Computed values

compound; symmetry; case; theory; remark; result
polar orthorhombic HfO2; Pca2_1, #29; O_i–H_i, charge +1, at a 3-fold site of O, C1 symmetry, atom: the defect's H, with 1 O and 2 Hf as neighbours; r²SCAN; the structure may be metastable in r2SCAN; "on-site force constant (stiffest axis, with all other atoms held) 45.8 eV/Å²; on-site force constant (middle axis, with all other atoms held) 3.26 eV/Å²; on-site force constant (softest axis, with all other atoms held) 2.31 eV/Å²; harmonic zero-point energy with H less that with D 93 meV"
the reaction AlO* → Al* + O* on Mo(111); -; -; optB88-vdW//rev-vdW-DF2; "the same calculation in rev-vdW-DF2 missed its lab check; the barrier may be too low, as DFT didn't follow the whole path"; activation barrier from the adsorbed reactant 0.74 eV
surface dissociation step CH3CHCH* + * → CH2CHCH* + H* on Al/Ni-terminated NiAl(110); -; -; optB88-vdW//rev-vdW-DF2; not checked against measurements; reaction energy (each species adsorbed separately) 0.33 eV
a layer of atomic N on the Ir(111) surface; -; 10.3 N atoms/nm²; rev-vdW-DF2; "this method missed its lab check on pure metals; metastable, as a structure with two adatoms bonded lies lower"; mean adsorption energy per N atom (N taken from gaseous NH3 minus 3/2 H2, negative if exothermic) 1.19 eV
amorphous SiO2 with 4.1 OH per nm²; -; "etch step (*O)2Si(OH)2 + H3PO4(g) → (*O)Si(OH)2(OPO(OH)2) + *OH (H3PO4 breaking the Si-O back bond; once the site has reacted with 1 H2O), at the Si that starts bonded to O at 1.61, O at 1.63, O at 1.63 and O at 1.63 Å, whose 1.63 Å bond breaks, 1.45 nm² cell"; HSE06-D3(BJ)//r2SCAN+rVV10 with a ωB97M-V cluster correction; "not checked against measurements; one patch of a glass that a learned potential made; one site of one small amorphous model; the surface is metastable, as it has a lower form"; "adsorption energy before reaction (negative if bound) -1.44 eV; reaction energy (from the separated reactants to the product) -0.93 eV"
perovskite SrTiO3 with 1 La for Sr and 1 Al for Ti in 4 formula units; -; lowest arrangement found, (001) film at +3% biaxial strain, space group P1, pseudocubic axes a ≤ b, single domain at 0 K and fixed strain; LDA; "the same calculation in r2SCAN+rVV10 missed its lab check; for one orientation of the dopants; the cell is polar, so this may be a frozen ferroelectric's response; omits the quantum motion that keeps real SrTiO3 non-polar"; "permittivity between fields of ±1 MV/cm (normal to the film) 43.5; polarization induced by 1 MV/cm (normal to the film, in the stiffer sense) 3.74 μC/cm²; energy density stored at 1 MV/cm (normal to the film, in the stiffer sense) 1.87 J/cm³"
a-Si3N4 with 4.3 NH2/nm² and 4.3 NH/nm²; -; "bis(ethylcyclopentadienyl)ruthenium adsorbed on a full inhibitor layer of dichlorodimethylsilane (bound by SiMe2Cl2 + H* → SiC2H6Cl* + HCl; 2.6 per nm²), less one molecule per cell,, in-plane cell area 1.16 nm²"; optB88-vdW//r2SCAN+rVV10; "not checked against measurements; one patch of a glass that a learned potential made; the slab has a lower form"; molecular adsorption energy (negative if bound) -1.14 eV
4H-SiC; -; Ni_Si, 4H polytype, charge 0, spin 1, on the hexagonal site of Si, about Cs symmetry, nucleus: Ni with 4 C at 1.95 to 1.97 Å, part of the defect and with the most spin; HSE; -; "net spin on the atom (in its Voronoi cell) 1.339 electrons; net s spin on the atom (in its PAW sphere) 0.003 electrons; net p spin on the atom (in its PAW sphere) 0.062 electrons; net d spin on the atom (in its PAW sphere) 1.171 electrons"
the gas-phase dissociation MnO2F → MnOF + O; -; -; r2SCAN-D4//ωB97X-D3(BJ); "not checked against measurements; a ground state's spin is unsure"; bond dissociation energy at 0 K 4.72 eV
amorphous In-Ga-Zn oxide (In:Ga:Zn = 1:3:2); -; "In atom (neighbours O at 2.05, 2.19, 2.20, 2.20, 2.29 and 2.31 Å; nearest metal Zn at 2.96 Å; 3.79 Å from the defect) at an O vacancy (charge +1; the missing O was bonded to 2 Ga and 2 Zn; nearest metals Zn at 1.6 Å, Ga at 1.8 Å, Ga at 2.3 Å, Zn at 2.4 Å and Ga at 3.4 Å)"; HSE06 on r2SCAN geometries; "a learned potential made the glass; this form is never the stable one in HSE06"; "net s spin on the atom (in its PAW sphere) 0.002 electrons; net p spin on the atom (in its PAW sphere) 0.000 electrons; net d spin on the atom (in its PAW sphere) 0.001 electrons"
Ni4 cluster adsorbed on monolayer WS2; -; unreacted with the surface; rev-vdW-DF2; the same calculation in r2SCAN+rVV10 missed its lab check; energy of the heaped or upright form less the flat-lying form 0.24 eV
amorphous SiCN:H dielectric whose H atomic fraction is 39% (represented by Si36N22C28H54); -; reaction Si-N + HCl → Si-Cl + H-N of one molecule with one Si-N bond, at one 1.79 Å bond picked for a low product and as typical, with the attacked Si bonded to 4 N, and the leaving N to 3 Si at angles of 112° and 127° to the bond; PBE0-D3(BJ) on r2SCAN+rVV10 geometries; the glass is a bond-switching model; "theoretical gap of the cell at Γ (before the molecule comes) 5.46 eV; theoretical gap of the cell at Γ (with the molecule beside it, before it reacts) 5.48 eV; theoretical gap of the cell at Γ (in the product) 5.47 eV"
a free-standing (001) film of 7 cation layers cut from rutile (P42/mnm) GeO2; -; bare; LDA on r2SCAN+rVV10 geometries; not checked against measurements; "surface energy (mean of both faces) 2.5 J/m2; energy relative to the bulk rutile (P42/mnm) phase 880.8 meV per cation; magnitude of the difference between its faces' vacuum levels 0.00 eV"
gas-phase abstraction Ru(Me-amd)2(CO)2 + H → Ru(CH3NC(CH2)NCH3)(Me-amd)(CO)2 + H2; -; Me-amd: N,N'-dimethylacetamidinate; PBE0-D3(BJ)//ωB97X-D3(BJ); the same calculation in ωB97M-V missed its lab check on activation energies; activation enthalpy at 298 K (from separated reactants, doublet path) 16.3 kJ/mol
C3≡Si• dangling bond near the Al2O3/4H-SiC(0001) interface; -; 0.9 Å into the 4H-SiC from interface 1, the Si face, (0001), of 4H-SiC against Al2O3, Fermi level at the VBM of 4H-SiC, against H2 molecules; HSE; "one site in one model; not checked against measurements"; "formation energy from the H-passivated site (charge +1) -0.02 eV; formation energy from the H-passivated site (charge 0) 1.63 eV; formation energy from the H-passivated site (charge -1) 4.17 eV"
gaseous SnEt3Cl⁻; -; doublet, anion of: chlorotriethyltin; ωB97X-D3(BJ); -; "shortest Sn-C distance (center to ligand) 2.177 Å; longest Sn-C distance (center to ligand) 2.260 Å; Sn-Cl distance 2.715 Å; smallest C-Sn-C angle 99 degrees; largest C-Sn-C angle 104 degrees; smallest C-Sn-Cl angle 90 degrees"